Simulation summary

| Formula | Symmetry | Case | Theory | Result |
|---|---|---|---|---|
| tetragonal zirconium monosulfide (ZrS) | I4$_1$md, tetragonal | tungsten on the zirconium site, 1 in 18 | HSE06 | calculated gap between the highest occupied and lowest unoccupied levels 0.000 eV |
| SbBrCl3 | P1 | Te substituting for Br (site 1 of 2), 1 in 6 | HSE06+D3(BJ) | calculated gap between the highest occupied and lowest unoccupied levels 1.770 eV; net μ$_{spin}$ per cell 1 μ_B; max. atomic spin moment m$_s$ 0.394 μ_B |